Computed values

Crystal, Symmetry, Case, Functional, Remark, Result
Li2GeSe2Te, #44, under biaxial strain of +1.5% in the (001) plane, HISS+SOC, -, calculated minimum direct energy gap 2.111 eV
Ba2Pd, I4/mmm, -, HSE06, without LO-TO splitting, highest phonon wavenumber at q = 0 (without LO–TO splitting) 98 cm⁻¹
Mg3HfTi2Zr3Pd3, Cmm2, -, PBEsol, doubtful: it relaxed to a cell whose proportions differ from the given one's by over 8%, compression modulus 94 GPa
ordered Ge0.25Si0.75C, #115, +3% [001] uniaxial strain, PET-OMat-S (machine-learned potential), -, total energy per atom referenced to zero strain 9.273 meV per atom; uniaxial normal stress (compression negative) 9.288 GPa
AgHg2AlS4, #121, -, PBEsol, -, elastic constant C33 76.84 GPa; elastic constant C44 24.35 GPa; Poisson's ratio νH in the Hill approximation 0.376; aggregate compressional wave velocity VP 3.876 km s⁻¹; polycrystalline transverse sound velocity 1.728 km s⁻¹; Debye temperature from elastic constants 204.4 K
NaCaCoH6, #216, -, r2SCAN, -, enthalpy of formation -0.49 eV per atom
L10 PtPd, -, in the MnPd lattice, PBEsol, -, mean distance to the closest neighbouring atom 2.647 Å; Pt-site bond length averaged over the 14 nearest neighbours 2.822 Å
NaLiCdO2, #12, "+2.25% (001) biaxial strain, out-of-plane dimension fixed", r2SCAN, -, ⟨σ∥⟩ (tension positive) 3.686 GPa
MoNb2AlC2, #156, -, PET-OMat-S (machine-learned potential), -, enthalpy of formation -0.38 eV per atom
In2ZnHfN4, #6, -, PBEsol, -, mean atomic volume 14.4 Å^3/atom
Nb3AlC2, #194, -, LDA, -, electronic DOS in a window of about ±0.4 eV centered on the Fermi energy 0.285 states/eV per atom
Pb3S2Se, #15, under biaxial strain of -1.6% in the (001) plane, r2SCAN, without LO-TO splitting, highest phonon wavenumber at q = 0 (without LO–TO splitting) 214 cm⁻¹
BaSnTe2, R-3m, -, PBEsol, -, Debye temperature from elastic constants 185.7 K
ordered NbGa0.5Al1.5, #166, -, r²SCAN+SOC, -, electronic DOS in a window of about ±0.2 eV centered on the Fermi energy 0.541 states/eV per atom
Pb3Bi2Te6, R-3m, -, r²SCAN+rVV10, -, lowest Γ-point phonon frequency excluding acoustic modes (imaginary reported as negative) 20.27 cm⁻¹
ordered BeMgSe0.5Te1.5, #115, -, HSE06, without LO-TO splitting, highest phonon wavenumber at q = 0 (without LO–TO splitting) 490 cm⁻¹
ordered PbZnS1.5Te0.5, #6, -, HSE06, -, mean atomic volume 26.8 Å^3/atom
disilicon dinitride oxide, #36, -, mBEEF, -, calculated electronic band gap 5.92 eV
K2AcLuSe4, #10, -, r2SCAN, -, mean atomic volume 31.4 Å^3/atom
In2AlPTe3, #8, -, vdW-DF3-opt1, -, mean atomic volume 30.4 Å^3/atom
ordered Mg0.875Cd0.125O, #47, -, r2SCAN, -, enthalpy of formation -2.77 eV per atom
MgCd2HgS4, P3m1, -, LDA, -, mean atomic volume 23.5 Å^3/atom
Hf2ZnGa3, #166, -, r²SCAN+SOC, -, electronic DOS in a window of about ±0.2 eV centered on the Fermi energy 0.370 states/eV per atom
TaW2MoP4, Amm2, -, HSE06, -, electronic DOS in a window of about ±0.2 eV centered on the Fermi energy 0.268 states/eV per atom
ordered In0.4Ga0.4Al0.2Sb, #119, -, PET-OMat-S (machine-learned potential), -, elastic constant C44 29.97 GPa; Poisson's ratio νH in the Hill approximation 0.271; empirical Vickers hardness estimate 3.379 GPa; aggregate compressional wave velocity VP 3.729 km s⁻¹; polycrystalline transverse sound velocity 2.090 km s⁻¹; Debye temperature from elastic constants 216.9 K
TiTa2Nb3, #123, "+3% [110] uniaxial strain, lateral dimensions fixed", r2SCAN, -, lowest Γ-point phonon frequency excluding acoustic modes (imaginary reported as negative) 46.11 cm⁻¹
TiSiC2, #160, -, r²SCAN+D3(BJ), -, lowest Γ-point phonon frequency excluding acoustic modes (imaginary reported as negative) 74.84 cm⁻¹; ⟨ε∞⟩ 12.07; isotropically averaged refractive index n(λ → ∞) 3.474
BaZnGe, #194, under biaxial strain of +1.6% in the (0001) plane, HSEsol, without LO-TO splitting, highest phonon wavenumber at q = 0 (without LO–TO splitting) 187 cm⁻¹
CaMg2Ag3, #123, -, HSE06, -, electronic DOS in a window of about ±0.2 eV centered on the Fermi energy 0.317 states/eV per atom
ordered In0.5Ga0.25Al0.25P, #115, -, mBJ, -, calculated minimum direct energy gap 2.219 eV
V6C3N, #146, in the Ta6C3N lattice, OFR2, -, electronic DOS in a window of about ±0.2 eV centered on the Fermi energy 0.866 states/eV per atom
RaSrMgMoO6, F-43m, -, HSE06, -, compression modulus 134 GPa